Simulation summary

At the DD-r2SCANH level, wurtzite ZnS (P63mc) shows a calculated E$_{gap}$ of 3.80 eV. As measured, it has a band gap of 3.91 eV (2H, 2 K, gap at Gamma).
According to r²SCAN, an atomically thin sheet of antimony(III) selenide has a calculated E$_{gap}$ of 1.01 eV.
At the PBEsol level, ordered Cd$_{0.75}$Zn$_{0.25}$S$_{0.5}$Te$_{0.5}$ (No. 25) shows a cell length a of 4.262 angstrom, a lattice constant b of 4.312 angstrom, a cell length c of 12.04 angstrom, a density ρ of 5.418 g/cm^3 and an average distance from each atom to its closest neighbor of 2.579 angstrom.
At the HSE06 level, spinel cadmium aluminum oxide (at 4 GPa) shows a calculated direct band gap of 4.634 eV, a Voigt–Reuss–Hill shear modulus of 74.66 GPa, an E$_{VRH}$ of 200.6 GPa, a C$_{11}$ of 268.3 GPa, a C$_{12}$ of 185.9 GPa and a C$_{44}$ of 111.1 GPa.
At the MACE-MPA-0 (machine-learned potential) level, MoCu3Te4 (P-43m) shows a formation energy per atom of -0.15 eV per atom.
According to PBEsol, ScHfCu$_{4}$Ga$_{2}$ intermetallic (No. 123) has an electronic DOS in a window of about ±0.2 eV centered on the Fermi energy of 0.621 states/eV per atom.
At the MACE-MPA-0 (machine-learned potential) level, LaRuGeSi (No. 11) shows an average volume per atom of 19.8 A^3/atom.
According to rVV10, CmPd$_{3}$ (No. 221) has an average volume per atom of 18.5 A^3/atom.
According to PBEsol, Hf$_{6}$MnAsP (No. 174) (ferromagnetic (0001) planes stacked antiferromagnetically) (remark: doubtful) has a max. atomic spin moment m$_{s}$ of 0.000 Bohr magnetons and an energy referenced to the solution from a ferromagnetic initial guess of 22.12 meV per Mn atom.
According to r2SCAN-L, RhPdAs (rhodium palladium arsenide) (No. 189) has an electronic DOS in a window of about ±0.2 eV centered on the Fermi energy of 0.286 states/eV per atom.
According to BEEF-vdW, CdCu$_{3}$O$_{4}$ (cadmium copper oxide) (No. 223) has a R at 589 nm of 24.18 %, a real refractive index (589 nm) of 1.698, an imaginary part of the refractive index at 589 nm of 1.296, a real refractive index (193 nm) of 1.344 and an imaginary part of the refractive index at 193 nm of 1.271.
According to r²SCAN, Ni$_{3}$Au$_{2}$Zn$_{3}$ intermetallic (No. 115) (uniaxially strained by -0.75% along [001]) has an average volume per atom of 13.2 A^3/atom.